Calculated properties

We ran MACE-MPA-0+D3(BJ) (machine-learned potential) on tetragonal AsCuO4 [No. 109] and found that its formation enthalpy is -0.97 eV atom⁻¹.